First-principles data

| Formula | Symmetry | System | Theory | Remark | Result |
|---|---|---|---|---|---|
| monoclinic HfO2 | P21/c | Ta on Hf's site next to interstitial N | HSE06 | Ta_Hf–N_i can rearrange into a lower defect; N_i(-3) can rearrange into a lower defect; the host may rearrange around N_i(-3); N_i can rearrange into a lower defect | binding energy of the complex (energy released on pairing) for Ta_Hf^{0} + N_i^{3-} -> (Ta_Hf-N_i)^{3-} 0.36 eV; binding energy of the complex (energy released on pairing) for Ta_Hf^{1-} + N_i^{3-} -> (Ta_Hf-N_i)^{4-} -0.11 eV |
| stephanite (Ag5SbS4) | - | S monovacancy (V_S) | HSE06 | further charges may be stable; From another starting structure this defect rearranged the whole cell, so a lower form exists, its energies are upper limits, and its levels may be wrong | transition level (2+/0) above Ev 0.43 eV; transition level (2+/0) below Ec 1.13 eV |
| SrYCuSe2S | Cmcm | (011) surface plane, top layer Cu, then Se | r²SCAN | - | E − E_VBM of occupied surface states 0.52 eV; direction-averaged surface stress (tensile positive) 1.0 N/m |
| LaIr2Ge2 | P4/nmm | (100) surface plane, top layer LaIr2Ge2, then LaIr2Ge2 | r²SCAN | - | direction-averaged surface stress (tensile positive) 2.4 N/m |
| SrCa2BiN | P4/mmm | La at the Sr position (La_Sr), at the allowed chemical potentials that minimize its formation energy | r2SCAN+rVV10 with HSE06 band edges | - | defect formation energy with EF halfway between the VBM and CBM -0.38 eV |
| L12 NaPb3 | - | (110) surface plane, top layer a half layer of Pb, then NaPb | r²SCAN | - | specific surface energy 0.35 J/m² |
| Cs2LiAl3F12 | R-3m | Ba at the Cs position (Ba_Cs), at the allowed chemical potentials that minimize its formation energy | r2SCAN with HSE06 band edges | - | defect formation energy of the +1 charge state for EF at the valence band edge -5.76 eV; defect formation energy of the 0 charge state for EF at the valence band edge 2.89 eV |
| YTi0.5Fe0.5O3 | Pnma | random alloy | r2SCAN+U | - | mixing enthalpy -60.1 meV atom⁻¹; interaction parameter of mixing Ω_mix -1.202 eV per shared site; net spin magnetic moment per atom 0.00 μ_B/atom; ρ 5.42 g/cm^3; volume in excess of the Vegard's law prediction 0.9 % |
| bixbyite In2O3 | Ia-3 | Al on In's site next to C on O's site | HSE06 | - | metastable transition level (5+/4+) above Ev 1.27 eV; metastable transition level (5+/4+) below Ec 1.33 eV; metastable triple donor level (3+/2+) above Ev 1.47 eV; metastable triple donor level (3+/2+) below Ec 1.14 eV |
| K2Mg2AsP | P4mm | Co at the Mg position (Co_Mg) | r2SCAN+rVV10 with HSE06 band edges | - | ZPL (h⁺ capture at q = -1) 1.71 eV; dFC (hole capture, initial charge state -1) 0.33 eV; average phonon energy for hole capture in charge state -1 26 meV; lower bound to the Huang-Rhys S factor for hole capture at a centre in charge state -1 12.7; classical barrier for nonradiative hole capture in charge state -1 1.42 eV; emission peak energy for radiative hole capture in charge state -1 1.38 eV |
| zirconium fluoride | P2_1/c | - | r2SCAN with HSE06 band edges | only lower bounds | p-type Fermi-level pinning energy relative to the valence band maximum 1.26 eV; EC − EF at the n-type dopability limit -0.80 eV |
| Cs2NaMnF6 | C2/m | (001) surface plane, top layer a half layer of Na, then Cs, from the bulk band edges | HSE06 | - | E_vac − E_CBM 2.02 eV |
| EuAgP | P6_3/mmc | (0001) surface plane, top layer a half layer of Eu, then AgP | r²SCAN | - | magnetic moment within the atomic spheres of the uppermost Eu atoms 6.91 μB |
| Cs3Y(PO4)2 | P21 | Zr on Y's site, site 2a at 0.16 0.15 0.66 | r2SCAN with HSE06 band edges | - | ZPL (h⁺ capture at q = 0) 5.21 eV; dFC (hole capture, initial charge state 0) 1.60 eV; average phonon energy for hole capture in charge state 0 67 meV; lower bound to the Huang-Rhys S factor for hole capture at a centre in charge state 0 23.8; classical barrier for nonradiative hole capture in charge state 0 2.05 eV; emission peak energy for radiative hole capture in charge state 0 3.62 eV |
| UFe8Al4 | I4/mmm | (101) surface plane, top layer Fe, then Al and, on the other side, top layer UFe2Al2, then Fe | r²SCAN | - | mean specific surface energy 1.94 J/m²; mean tensile surface stress averaged over in-plane directions 0.2 N/m |
| La0.75Y0.25VO4 | I4_1/amd | random solid solution | r²SCAN | - | average La–O bond length 2.50 angstrom; average Y–O bond length 2.40 angstrom |